{"compound": "amorphous SiO2 with 4.1 OH per nm²", "system": "reaction O-H* + Y(MeCp)3 → O-Y(MeCp)2* + MeCpH (Y(MeCp)3 = tris(methylcyclopentadienyl)yttrium), 1.45 nm² cell", "method": "r2SCAN+rVV10", "remark": "not checked against measurements; one patch of a glass that a learned potential made; the slab has a lower form", "energy of the adsorbed products relative to the separated reactants [eV]": -1.69, "ΔE_rxn (separated reactants → separated products) [eV]": -0.75, "E(separated products) − E(separated reactants), with the surface annealed [eV]": -1.30, "ΔE_des (gaseous product) [eV]": 0.94}
{"compound": "Ge(100)-(2×1), with one H on each dimer atom", "system": "reaction Ge-H* + HfCl4 → Ge-Cl* + HfHCl3, 1.28 nm² cell", "method": "HSE06-D3(BJ)//r2SCAN+rVV10", "remark": "not checked against measurements", "energy of the adsorbed products relative to the separated reactants [eV]": 0.28, "ΔE_rxn (separated reactants → separated products) [eV]": 1.23, "ΔE_des (gaseous product) [eV]": 0.95}
{"compound": "β-Si3N4(0001) with 6.0 OH and 6.0 NH per nm², carrying the product of O-H* + Ru(cymene)(chd) → O-Ru(cymene)(chd·H)*", "system": "reaction Ru(cymene)(chd·H)* + H2 → Ru(chd·H)(H2)* + cymene, 1.50 nm² cell", "method": "r2SCAN+rVV10", "remark": "not checked against measurements; the slab has a lower form", "ΔE_rxn (separated reactants → separated products) [eV]": 1.07}
{"compound": "amorphous HfO2 with 6.7×10¹⁴ OH/cm²", "system": "reaction C8H11O3Si* + H* → C8H12O3Si at a full inhibitor layer of trimethoxy(phenyl)silane (bound by SiPh(OMe)3 + H* → SiC8H11O2* + CH4O; 2.5 per nm²), 1.19 nm² cell", "method": "rev-vdW-DF2//r2SCAN+rVV10", "remark": "r2SCAN+rVV10 missed its lab check on layers' densities and losses; one patch of a glass that a learned potential made", "ΔEr (products adsorbed on the surface) [eV]": 0.72, "reaction energy after desorption of the gaseous product [eV]": 1.86, "ΔE_des (gaseous product) [eV]": 1.14}
{"compound": "bare TiN(100)", "system": "reaction C2F3O2* → CF3* + CO2 at a full inhibitor layer of CF3COOH (bound by CF3COOH → C2O2F3* + ½ H2; 5.6 per nm²), 1.78 nm² cell", "method": "r2SCAN+rVV10", "remark": "this method missed its lab check on layers' densities and losses", "ΔEr (products adsorbed on the surface) [eV]": 1.95, "reaction energy after desorption of the gaseous product [eV]": 2.49, "ΔE_des (gaseous product) [eV]": 0.54}
{"compound": "amorphous WO3 with 4.1 OH per nm² (a model of tungsten's native oxide), carrying the product of O-H* + RuCpEt(CO)2 → O-Ru(C5H5)(CO)2* + C2H6", "system": "reaction Ru(C5H5)(CO)2* + H2 → RuH(CO)2* + CpH, 1.46 nm² cell", "method": "HSE06-D3(BJ)//r2SCAN+rVV10", "remark": "not checked against measurements; one patch of a glass that a learned potential made; the precursor's own reaction is doubtful", "ΔE_rxn (separated reactants → separated products) [eV]": 0.98}
{"compound": "a-MoO3 with 4.1 OH/nm² (Mo native oxide model)", "system": "reaction O-H* + Ru(cymene)(chd) → O-Ru(cymene)(chd·H)* (Ru(cymene)(chd) = (1,3-cyclohexadiene)(p-cymene)ruthenium), 1.46 nm² cell", "method": "r2SCAN+rVV10", "remark": "not checked against measurements; one patch of a glass that a learned potential made", "energy change from isolated reactants to adsorbed products, surface annealed [eV]": -1.26}
{"compound": "Si(100)-2×1 fully covered by H–Si–Si–NH2 dimers with the same orientation along the row", "system": "reaction N-H* + MoCl5 → N-MoCl4* + HCl, 1.18 nm² cell", "method": "optB88-vdW//r2SCAN+rVV10", "remark": "not checked against measurements; other bonds change too; the adsorbed by-product has given its proton to another atom", "energy of the adsorbed products relative to the separated reactants [eV]": -1.43, "ΔE_des (gaseous product) [eV]": 0.77}
{"compound": "bare Ta(110) surface", "system": "reaction Hf(NMe2)4 → C8H23HfN4* + H* (by C-H scission; Hf(NMe2)4 = tetrakis(dimethylamido)hafnium), 1.23 nm² cell", "method": "optB88-vdW//r2SCAN+rVV10", "remark": "not checked against measurements", "energy change from isolated reactants to adsorbed products, surface annealed [eV]": -4.19}
{"compound": "amorphous TiO2 with 4.1×10¹⁴ OH/cm²", "system": "reaction Ru(acac)2(CO)2 → Ru(acac)2(CO)* + CO (Ru(acac)2(CO)2 = bis(acetylacetonato)dicarbonylruthenium), 1.46 nm² cell", "method": "HSE06-D3(BJ)//r2SCAN+rVV10", "remark": "not checked against measurements; one patch of a glass that a learned potential made", "energy of the adsorbed products relative to the separated reactants [eV]": -0.74, "ΔE_rxn (separated reactants → separated products) [eV]": -0.58, "ΔE_des (gaseous product) [eV]": 0.17}
{"compound": "bare Cu(111) surface", "system": "reaction Ru(tmm)(CO)3 → Ru(tmm)(CO)2* + CO* (Ru(tmm)(CO)3 = tricarbonyl(trimethylenemethane)ruthenium) at a full inhibitor layer of (dimethylamino)dimethyl(octyl)silane (bound by SiMe2(nOct)(NMe2) → SiC12H28N* + ½ H2; 1.3 per nm²), 1.48 nm² cell", "method": "rev-vdW-DF2//r2SCAN+rVV10", "remark": "not checked against measurements; the inhibitors move aside, over an unknown barrier", "energy of the adsorbed products relative to the separated reactants [eV]": -0.46}
{"compound": "hydroxylated monoclinic ZrO2(-111), with 4.5 bridging OH per nm², carrying the product of O-H* + Mo(NMe2)4 → O-Mo(NMe2)3* + HNMe2", "system": "reaction Mo(NMe2)3* + H2 → MoH(NMe2)2* + HNMe2 (with further changes of bonds), 1.33 nm² cell", "method": "r2SCAN+rVV10", "remark": "not checked against measurements; a structure isn't fully relaxed; the precursor's own reaction is doubtful", "energy of the adsorbed products relative to the separated reactants [eV]": 0.12}